{"compound": "Zr substituting for one Al atom at a depth of 2.8 Å in Al-terminated RuAl(100)", "method": "rev-vdW-DF2", "remark": "this method missed its lab check on pure metals", "Zr_Al defect formation energy with chemical potentials from solid Zr and solid Al [eV]": -0.01, "seg. energy (ref. like site at depth 5.8 Å, negative favors this site) [eV]": 0.12}
{"compound": "Si substituting for one Pd atom at a depth of 2.3 Å in Pd(111)", "method": "r2SCAN+rVV10 on rescaled rev-vdW-DF2 geometries", "remark": "the same calculation in rev-vdW-DF2 missed its lab check on pure metals", "Si_Pd defect formation energy with chemical potentials from solid Si and solid Pd [eV]": -2.08, "seg. energy (ref. like site at depth 4.5 Å, negative favors this site) [eV]": -0.08}
{"compound": "P in place of one Si atom in the top plane of the Mo/Si-terminated tetragonal MoSi2(110) surface", "method": "rev-vdW-DF2", "remark": "this method missed its lab check on pure metals", "E_form(P_Si) with respect to PH3(g) − 3/2 H2(g) and solid Si [eV]": -0.47, "seg. energy (ref. like site at depth 4.5 Å, negative favors this site) [eV]": -0.24}
{"compound": "substitutional indium on an tantalum site in a-Ta50Si20N30", "system": "mean over sites", "method": "r²SCAN", "remark": "not checked against measurements; a learned potential made the glass", "substitutional formation energy referenced to bulk In and bulk Ta [eV]": 2.37}
{"compound": "C_Ir in the outermost atomic layer of Ir(100)", "system": "C relaxes off the site", "method": "r2SCAN+rVV10 on rescaled rev-vdW-DF2 geometries", "remark": "the same calculation in rev-vdW-DF2 missed its lab check on pure metals; the real surface reconstructs, unlike this one", "substitutional incorporation energy (C supplied by gaseous CH4 minus 2 H2, displaced Ir going to crystalline Ir) [eV]": 1.76, "seg. energy (ref. like site at depth 3.8 Å, negative favors this site) [eV]": -2.86}
{"compound": "Cu_Al in CoAl(110) (top surface layer, Al/Co-terminated)", "method": "RPBE on rescaled rev-vdW-DF2 geometries", "remark": "the same calculation in rev-vdW-DF2 missed its lab check on pure metals", "Cu_Al defect formation energy with chemical potentials from solid Cu and solid Al [eV]": 1.62, "seg. energy (ref. like site at depth 4.1 Å, negative favors this site) [eV]": -0.13}
{"compound": "C in place of one Si atom in the top plane of the Ru/Si-terminated CsCl-type RuSi(110) surface", "system": "C relaxes off the site", "method": "RPBE on rescaled rev-vdW-DF2 geometries", "remark": "the same calculation in rev-vdW-DF2 missed its lab check on pure metals", "substitutional incorporation energy (C supplied by gaseous CH4 minus 2 H2, displaced Si going to crystalline Si) [eV]": 4.37, "seg. energy (ref. like site at depth 4.2 Å, negative favors this site) [eV]": 0.06}
{"compound": "Pt in place of one Al atom 4.4 Å below the Al/Ir-terminated IrAl(110) surface", "method": "r2SCAN+rVV10 on rescaled rev-vdW-DF2 geometries", "remark": "the same calculation in rev-vdW-DF2 missed its lab check on pure metals", "Pt_Al defect formation energy with chemical potentials from solid Pt and solid Al [eV]": 3.86}
{"compound": "I in place of one Si atom in the top plane of the Si-terminated C49-TiSi2(021) surface", "system": "axes a < c < b, I relaxes off the site", "method": "rev-vdW-DF2", "remark": "this method missed its lab check on pure metals; the real surface would probably be partly covered by its own adatoms", "formation energy of substitutional I on the Si site relative to HI(g) − 1/2 H2(g) and Si(s) [eV]": -1.75, "seg. energy (ref. like site at depth 5.4 Å, negative favors this site) [eV]": -4.98}
{"compound": "C in place of one W atom 5.1 Å below the Si-terminated tetragonal WSi2(112) surface", "system": "C relaxes off the site", "method": "RPBE on rescaled rev-vdW-DF2 geometries", "remark": "the same calculation in rev-vdW-DF2 missed its lab check on pure metals; metastable, as a structure with a displaced host atom lies lower", "substitutional incorporation energy (C supplied by gaseous CH4 minus 2 H2, displaced W going to crystalline W) [eV]": 6.61}
{"compound": "C in place of one Mo atom in the top plane of the stepped Mo(321) surface", "system": "C relaxes off the site", "method": "r2SCAN+rVV10 on rescaled rev-vdW-DF2 geometries", "remark": "the same calculation in rev-vdW-DF2 missed its lab check on pure metals", "substitutional incorporation energy (C supplied by gaseous CH4 minus 2 H2, displaced Mo going to crystalline Mo) [eV]": 0.98, "seg. energy (ref. like site at depth 4.0 Å, negative favors this site) [eV]": -3.16}
{"compound": "ferromagnetic Ni(100) slab with one B-for-Ni substitution 3.4 Å below the surface", "method": "r2SCAN+rVV10 on rescaled rev-vdW-DF2 geometries", "remark": "the same calculation in rev-vdW-DF2 missed its lab check on pure metals", "ΔE for host + BH3(g) → host with B replacing one Ni + 3/2 H2(g) + Ni(s, ferromagnetic) [eV]": -0.20, "seg. energy (ref. like site at depth 5.2 Å, negative favors this site) [eV]": 0.08}
{"compound": "substitutional magnesium on an tantalum site in a-Ta4N5", "system": "mean over sites", "method": "PBEsol on r2SCAN geometries", "remark": "not checked against measurements; a learned potential made the glass", "substitutional formation energy referenced to bulk Mg and bulk Ta [eV]": 0.47}
{"compound": "Co in place of one Al atom in the top plane of the Al(111) surface", "method": "rev-vdW-DF2", "remark": "this method missed its lab check on pure metals; a lower magnetic state may have been missed", "substitutional defect formation energy E_f (μ_Co from ferromagnetic bulk Co, μ_Al from bulk Al) [eV]": -0.22}
{"compound": "H_W in the outermost atomic layer of W(110)", "system": "H sits at the side of the vacancy, whose formation is included", "method": "BEEF-vdW on rescaled rev-vdW-DF2 geometries", "remark": "the same calculation in rev-vdW-DF2 missed its lab check on pure metals; metastable, as the impurity lies lower away from the site", "substitution energy (H taken from gaseous ½ H2, W returned to solid W) [eV]": 1.15, "seg. energy (ref. like site at depth 4.4 Å, negative favors this site) [eV]": -2.14}
{"compound": "Ir on Ti's site in amorphous TiN", "system": "mean over sites", "method": "r²SCAN", "remark": "not checked against measurements; a learned potential made the glass", "substitutional formation energy referenced to bulk Ir and bulk Ti [eV]": 3.46}
{"compound": "Cu on W's site in amorphous W2N", "system": "mean over sites", "method": "RPBE on r2SCAN geometries", "remark": "not checked against measurements; a learned potential made the glass", "substitutional formation energy referenced to bulk Cu and bulk W [eV]": 0.37}
{"compound": "F_Zr in ZrSi2(021) (Si-terminated, site depth 1.1 Å)", "system": "axes c < a < b, F relaxes off the site", "method": "rev-vdW-DF2", "remark": "this method missed its lab check on pure metals; metastable, as the impurity lies over 1 eV lower away from the site", "formation energy of substitutional F on the Zr site relative to HF(g) − 1/2 H2(g) and Zr(s) [eV]": 4.20, "seg. energy (ref. like site at depth 4.6 Å, negative favors this site) [eV]": -0.32}
{"compound": "Al in place of one Si atom 1.5 Å below the Si-terminated IrSi(011) surface", "system": "axes b < a < c", "method": "rev-vdW-DF2", "remark": "this method missed its lab check on pure metals", "Al_Si defect formation energy with chemical potentials from solid Al and solid Si [eV]": 0.28, "seg. energy (ref. like site at depth 4.5 Å, negative favors this site) [eV]": 0.05}
{"compound": "C in place of one Ni atom 0.3 Å below the Ni/Si-terminated NiSi(111) surface", "system": "axes b < a < c, C relaxes off the site", "method": "r2SCAN+rVV10 on rescaled rev-vdW-DF2 geometries", "remark": "the same calculation in rev-vdW-DF2 missed its lab check on pure metals", "substitutional formation energy (C from CH4(g) − 2 H2(g), Ni to ferromagnetic solid Ni) [eV]": 3.44, "seg. energy (ref. like site at depth 4.0 Å, negative favors this site) [eV]": -0.77}
{"compound": "Cu substituting for one Rh atom at a depth of 2.2 Å in Rh(111)", "method": "rev-vdW-DF2", "remark": "this method missed its lab check on pure metals", "Cu_Rh defect formation energy with chemical potentials from solid Cu and solid Rh [eV]": 0.30, "seg. energy (ref. like site at depth 4.3 Å, negative favors this site) [eV]": -0.22}
{"compound": "Pt_Al defect 2.2 Å beneath the Al/Rh-terminated (110) surface of RhAl", "method": "BEEF-vdW on rescaled rev-vdW-DF2 geometries", "remark": "the same calculation in rev-vdW-DF2 missed its lab check on pure metals", "Pt_Al defect formation energy with chemical potentials from solid Pt and solid Al [eV]": 2.63, "seg. energy (ref. like site at depth 4.3 Å, negative favors this site) [eV]": 0.00}
{"compound": "Ge_Rh in RhSi(011) (structure type MnP, Si termination, depth 0.5 Å)", "system": "axes b < a < c, Ge relaxes off the site", "method": "r2SCAN+rVV10 on rescaled rev-vdW-DF2 geometries", "remark": "the same calculation in rev-vdW-DF2 missed its lab check on pure metals; metastable, as the impurity lies lower away from the site", "Ge_Rh defect formation energy with chemical potentials from solid Ge and solid Rh [eV]": 1.84}
{"compound": "S in place of one Ta atom 4.2 Å below the Si-terminated TaSi2(10-12) surface", "system": "S relaxes off the site", "method": "rev-vdW-DF2", "remark": "this method missed its lab check on pure metals", "energy to replace one tantalum atom with sulfur, using gaseous H2S minus H2 as the source and solid tantalum as the sink [eV]": 3.77}